First-principles data

When a two-atom system of uncharged Al and Ta in free space (lowest electronic state found, head-on collision, by centre-of-mass energy) is calculated with scalar-relativistic r2SCAN (remark: not checked against measurements; lacks spin-orbit coupling, which matters here), the r_min(E = 1 eV) is 1.920 Å, the r_min(E = 3 eV) is 1.799 Å, the r_min(E = 10 eV) is 1.562 Å, the r_min(E = 30 eV) is 1.307 Å and the r_min(E = 100 eV) is 1.031 Å.

When an H atom (neighbours Ga at 1.53 Å (which has 3 O); nearest O at 2.55 and 2.60 Å) at an O vacancy holding one H (charge -1; as H on metal; the missing O was bonded to 1 In, 2 Ga and 1 Zn; nearest metals Ga at 1.6 Å, In at 1.8 Å, Ga at 2.1 Å, Zn at 2.6 Å and Zn at 3.6 Å) in amorphous oxide with a metal composition of In:Ga:Zn = 1:2:1 is calculated with r²SCAN (remark: such values missed their lab check, which had only other elements; a learned potential made the glass; metals trap two of the electrons, and in HSE06 such forms are almost never as stable as charge +1), the C_Q(²H) is 0.082 MHz and the η (EFG) is 0.02.

When the reaction O-H* + SiH2(NEt2)2 → O-SiH2(NEt2)* + HNEt2 (first ligand exchange) on hydroxylated monoclinic HfO2(-111) with 2.3 terminal and 2.3 bridging OH/nm² (1.31 nm² cell) is calculated with ωB97M-V//r2SCAN+rVV10 (remark: r2SCAN+rVV10 missed its lab check on barriers; a barrierless path may exist; a higher saddle may lie on the way; a lower path may exist; the by-product is still bonded; the reference surface relaxed to a lower form), the Eb,rev referenced to the adsorbed products is 0.25 eV.

We ran RPBE//rev-vdW-DF2 on RhH(PF3)4* on P-precovered Rh(111), 5.1 P nm⁻² (1.57 nm² cell) (remark: the same calculation in rev-vdW-DF2 missed its lab check on clean surfaces) and found that its adsorption energy (negative values indicate binding) is 0.33 eV.

When an ordered monolayer of the aminosilane C11H19NSi (O-H* + R-SiMe2(NMe2) → O-SiMe2R* + HNMe2, R = benzyl) on α-cristobalite SiO2(101) slab with a single-silanol surface coverage of 4.9 per nm² (2.45 molecules per nm², 2 per cell) is calculated with rev-vdW-DF2 (remark: this kind of calculation missed its lab check; such changes were mostly too negative), the coating-induced work function change Δφ from the vacuum level shift under flat-band conditions is -0.65 eV.

When an O atom (bonded to 1 In, 2 Ga and 1 Zn; to 1 In and 2 Ga without the defect; 2.95 Å from the defect) at an O vacancy holding one H (charge -1; as H on metal; the missing O was bonded to 2 In and 1 Zn; nearest metals In at 1.6 Å, In at 1.8 Å, Zn at 2.2 Å, Zn at 2.6 Å and In at 3.4 Å) in underdense amorphous InGaZnO4 of density 5.24 g/cm³ is calculated with r²SCAN (remark: not checked against measurements; a learned potential made the glass; metals trap two of the electrons, and in HSE06 such forms are almost never as stable as charge +1; without the cell's charged background, about 0.2 eV higher per unit of positive charge; with the core hole its sign may differ), the initial-state O 1s core-level shift (CLS) from the mean O binding energy in the defect-free film is 0.49 eV and the initial-state O 1s core-level shift (CLS) from the same atom's binding energy in the pristine structure is 0.52 eV.

We ran HSE on an O vacancy near the interface of amorphous SiO2 on rutile SnO2(101) (0.3 Å into the rutile SnO2 from interface 1, total charge +1, reaction: H in the O vacancy → the vacancy + H on a nearby anion) (remark: one path at one site in one model; not checked against measurements) and found that its Ea (forward) is 0.90 eV, its reverse barrier is 0.04 eV and its energy of reaction (final minus initial state) is 0.87 eV.

When gaseous IrMeCl2 (name: dichloro(methyl)iridium) is calculated with ωB97X-D3(BJ), the zero-point energy is 1.062 eV, the ω_min (harmonic) is 93 cm^-1 and the maximum harmonic vibrational wavenumber is 3185 cm^-1.

When the reaction O-H* + Hf(NMe2)4 → O-Hf(NMe2)3* + HNMe2 (Hf(NMe2)4 = tetrakis(dimethylamido)hafnium) at a full inhibitor layer of bis(dimethylamino)dimethylsilane (bound by SiMe2(NMe2)2 + H* → SiC4H12N* + C2H7N; 2.0 per nm²) on β-Si3N4(0001) surface terminated with 6.0 OH nm⁻² and 6.0 NH nm⁻² (1.50 nm² cell) is calculated with r2SCAN+rVV10 (remark: not checked against measurements; a higher saddle may lie on the way; from a constrained structure, not a true saddle; the slab has a lower form), the transition-state energy referenced to the reactants at infinite separation is 1.67 eV, the transition-state energy relative to the adsorbed state is 2.24 eV and the ΔETS, inhibited minus uninhibited surface, each at its best site is 2.62 eV.

We ran RPBE//r2SCAN+rVV10 on the reaction Ti(acac)* + F* + Hacac(g) → Ti(acac)2* + HF(g) at a top Ti atom (originally bonded to 4 O and 2 F) on fluorinated anatase TiO2(101) carrying 10.3 F/nm² (1.16 nm² cell) (remark: not checked against measurements; crowded by its periodic images) and found that its ligand uptake energy (negative = exothermic) is 1.30 eV.

We ran transition-state theory on r2SCAN+rVV10 on the reaction Si-N + H2 → Si-H + H-N of one molecule with one Si-N bond in SiBCN (amorphous, 8 at% H, model formula Si28B24N54C8H10) (at one 1.74 Å bond picked as typical, with the attacked Si bonded to 4 N, and the leaving N to 1 B and 2 Si at angles of 116° and 121° to the bond) (remark: not checked against measurements; the glass is a bond-switching model; other bonds change too; the attacked bond doesn't fully break; no tunnelling or back reaction) and found that its log10 of the frequency factor in s⁻¹ at 25 °C, zero-point term included is 12.3, its log10 of the frequency factor in s⁻¹ at 400 °C, zero-point term included is 12.1 and its log10 of the frequency factor in s⁻¹ at 900 °C, zero-point term included is 11.9.

When the reaction HfCp(OMe)3 → C8H13HfO3* + H* (by C-H scission; HfCp(OMe)3 = (cyclopentadienyl)trimethoxohafnium) at a full inhibitor layer of (dimethylamino)trimethylsilane (bound by SiMe3(NMe2) → SiC5H14N* + ½ H2; 2.0 per nm²) on bare W(110) (1.48 nm² cell) is calculated with r2SCAN+rVV10 (remark: the inhibitors move aside, over an unknown barrier), the transition-state C–H distance (reacting atoms) is 1.30 Å, the transition-state H–W distance (reacting atoms) is 1.79 Å and the transition-state C–W distance (reacting atoms) is 2.56 Å.

When CHNH adsorbed on the (131) surface of C54-phase TiSi2 with mixed Si/Ti termination (lattice parameters a < b < c) is calculated with optB88-vdW//rev-vdW-DF2 (remark: the same calculation in rev-vdW-DF2 missed its lab check), the formation energy relative to CH4(g), NH3(g) and H2(g) is 0.51 eV.

When 2H-MoS2 (P63/mmc) with V on 4.17% of the Mo sites (7.7×10²⁰ cm⁻³) (bulk layered crystal, periodic array of neutral dopants, at the undoped r2SCAN+rVV10 lattice, no spin-orbit coupling) is calculated with r2SCAN on r2SCAN+rVV10 geometries (remark: not checked against measurements), the Fermi level position below the valence band maximum is 0.351 eV and the εc − εF is 1.335 eV.

We ran DFT-LDA on wurtzite-structure ZnO containing 4.17 at.% lithium and 4.17 at.% indium relative to total cations (stress-free, one quasi-random Zn44Li2In2O48 cell) (remark: the same calculation in r2SCAN+rVV10 missed its lab check) and found that its in-plane optical dielectric constant (perpendicular to c) is 5.11 and its high-frequency dielectric constant parallel to the c axis is 5.15.

We ran RPBE//rev-vdW-DF2 on the step NH2* + O* → NH* + OH* on the Si-terminated (112) facet of the tetragonal phase of MoSi2 (remark: a much lower path may exist) and found that its ΔE‡ from the separately adsorbed reactants is 1.12 eV.

We ran r2SCAN ΔSCF on the Al–vacancy complex (Al_C–V_C) in cubic diamond (C) (charge -3, atom: Al with 6 C at 2.00 Å, part of the defect) (remark: such values missed their lab check, which had only other elements) and found that its Al 2p core-level shift with respect to Al_C in the -1 charge state is -1.40 eV, its initial-state component of the Al 2p XPS chemical shift, referenced to aluminum substituting for carbon in the -1 charge state is -1.33 eV and its final-state component of the Al 2p CLS (vs. Al_C with q = -1) is -0.07 eV.

We ran HSE06-D3(BJ)//r2SCAN+rVV10 on the reaction Si-H* + SiCl4 → Si-SiCl3* + HCl on silicon (100) surface, 2×1 dimer reconstruction, with one hydrogen atom on each dimer atom (1.18 nm² cell) (remark: r2SCAN+rVV10 missed its lab check on barriers; other bonds change too) and found that its transition-state energy relative to the adsorbed state is 1.98 eV, its transition-state energy referenced to the reactants at infinite separation is 1.53 eV and its highest energy barrier from a minimum lying on the path itself is 2.07 eV.

We ran LAK on r2SCAN geometries on an O atom (bonded to 2 Ga and 1 Zn; 2.64 Å from the defect) at interstitial H (charge +1; as a hydroxyl; nearest metals Ga at 2.4 Å, Zn at 2.5 Å, Ga at 2.7 Å, Ga at 2.8 Å and Zn at 2.8 Å) in amorphous Ga-Zn mixed oxide with a molar Ga-to-Zn ratio of 2:1 (remark: such values missed their lab check; a learned potential made the glass) and found that its nuclear quadrupole coupling constant C_Q of ¹⁷O is 5.18 MHz.

When conversion of surface-bound cyclo[CH(O)CHCHCHCHCH] to cyclo[CCH(O)CHCHCHCH] by O adatoms, with OH* as co-product, on Mo(111) is calculated with optB88-vdW//rev-vdW-DF2 (remark: the same calculation in rev-vdW-DF2 missed its lab check), the ΔE‡ from the separately adsorbed reactants is 1.45 eV.

We ran LAK + Boltzmann transport with a constant mean free path on BiCuBa in P6_3/mmc (r2SCAN structure) (remark: the same calculation in r2SCAN missed its lab check; without dispersion, so weakly bound layers or chains may lie too far apart; its Fermi surface is small, so slight doping could change this greatly; it has a gap, or nearly one, in some functional, so may be no metal; so anisotropic that a polycrystal's value can lie far from the mean) and found that its 295 K ordinary Hall coeff. (low field, B along a, − for electrons, + for holes) is 216 ×10⁻¹⁰ m³/C, its ordinary weak-field Hall coefficient at 295 K with the field along the c axis (negative for electron-like carriers) is 1900 ×10⁻¹⁰ m³/C and its directionally averaged low-field Hall coefficient R0 at T = 295 K is 778 ×10⁻¹⁰ m³/C.

We ran r2SCAN (VASP) on Sn on Si's site at the stacking fault (4,1) on (0001) in SiC in P6_3mc (4H polytype, Zhdanov numbers counted towards the Si face, charge 0) (remark: not checked against measurements) and found that its segregation energy E_seg from a hexagonal site in the bulk to the site nearest the stacking-fault plane (negative values indicate attraction) is 0.045 eV and its segregation energy at the most stable site near the fault (relative to the bulk hexagonal site, negative if bound) is 0.000 eV.

When Al diffusion by exchange with a vacancy in VN in P-6m2 (on V's site, paired with a vacancy of V) is calculated with r²SCAN (remark: not checked against measurements; a structure wasn't relaxed in its final electronic state), the solute–vacancy binding energy (positive = attractive) is 0.61 eV.

When O at an interstitial site (O_i) in RhSi in P2_13 is calculated with RPBE + defect scattering theory (remark: not checked against measurements; only the initial slope, as a whole at.% may add far less), the residual resistivity per atomic percent in the dilute limit is 518 μΩ cm per at.%.

When an O atom (neighbours Ga at 1.87 Å (which has 4 O), In at 2.20 Å (5 O), In at 2.26 Å (3 O), In at 2.43 Å (6 O); 3.08 Å from the defect) at an O vacancy (charge 0; the missing O was bonded to 2 In and 1 Zn; nearest metals In at 1.3 Å, In at 2.2 Å, Zn at 2.8 Å, Ga at 3.2 Å and In at 3.5 Å) in amorphous oxide with a metal composition of In:Ga:Zn = 3:1:1 is calculated with r²SCAN (remark: such values missed their lab check; a learned potential made the glass; includes a lasting rearrangement of the glass), the nuclear quadrupole coupling constant C_Q of ¹⁷O is -2.24 MHz and the η (EFG) is 0.75.

We ran HSE on a H substitutional on Se (H_Se) in antimonselite (Sb2Se3) (on the 4c site with 3 Sb neighbours at a mean 2.87 Å) (remark: this method missed its lab check) and found that its ε(+/-) − Ev is 1.09 eV and its Ec − ε(+/-) is 0.37 eV.

We ran transition-state theory on rev-vdW-DF2//r2SCAN+rVV10 on HfCl4 adsorbed on a full inhibitor layer of aniline (bound by aniline + OH* → C6H6N* + H2O; 3.6 per nm²) on OH-terminated wz-CoO(0001), 5.7 bridge-bonded OH per nm², a model for cobalt's native oxide (1.40 nm² cell) (remark: not checked against measurements; this method nearly closes the oxide's gap; with estimated vibrations) and found that its Arrhenius activation energy for molecular desorption (250 °C) is 2.25 eV, its log10(k_des/s⁻¹) for molecular desorption at 150 °C is -8.9, its log10(k_des/s⁻¹) for molecular desorption at 250 °C is -3.8 and its log10(k_des/s⁻¹) for molecular desorption at 350 °C is -0.3.

We ran transition-state theory on r2SCAN+rVV10 on the reaction O-H* + MoO2Cl2 → O-MoO2Cl* + HCl at a full inhibitor layer of bis(dimethylamino)dimethylsilane (bound by SiMe2(NMe2)2 + H* → SiC4H12N* + C2H7N; 1.8 per nm²), less one molecule per cell, on amorphous Al2O3 with 7.2×10¹⁴ OH/cm² (1.11 nm² cell, gas at 10 Pa) (remark: not checked against measurements; one patch of a glass that a learned potential made; the slab has a lower form; with estimated vibrations) and found that its log10 of the desorption rate constant of the gaseous product in s⁻¹ at 400 °C is 12.2 and its log10 of the reaction probability at 400 °C is -0.1.

We ran r²SCAN on bulk SiGe (F-43m) in which 1.56% of the germanium sites are occupied by aluminum (impurity density 3.7×10²⁰ cm⁻³) (ordered alloy, periodic array of neutral dopants, at the undoped r2SCAN lattice, no spin-orbit coupling) (remark: not checked against measurements) and found that its doped-to-undoped band velocity ratio at the Fermi surface, corrected for supercell band folding is 0.98, its spectral weight of the unfolded band at the Fermi surface is 94 %, its fraction of the band's weight on aluminum at the Fermi surface is 1.7 % and its host band weight on the substitution site before doping (at the Fermi surface) is 0.9 %.

When Zn substituting for Sc at the Σ5 (210)[001] symmetric tilt grain boundary in L12 Al3Sc (one solute atom per 1.12 nm²) is calculated with GGA-PBEsol (remark: not checked against measurements), the Rice-Wang ΔW_sep per solute, most favorable free-surface site on either side of the fracture (< 0 embrittling) is -0.14 eV.

We ran scalar-relativistic ωB97M-V on an isolated pair of neutral Si and Ir atoms (lowest electronic state found, relative to the separate atoms) (remark: not checked against measurements) and found that its interaction energy at a separation of 0.6 Å is 845.9 eV, its interaction energy at a separation of 0.7 Å is 499.0 eV and its interaction energy at a separation of 0.8 Å is 305.5 eV.

We ran transition-state theory on ωB97M-V//r2SCAN+rVV10 on MoOF4 adsorbed on amorphous WO3 with 4.1 OH/nm² (model of the native oxide on W) (1.46 nm² cell, gas at 10 Pa) (remark: not checked against measurements; one patch of a glass that a learned potential made) and found that its log10 θeq of the intact molecule at 250 °C, neglecting reactions is -4.1.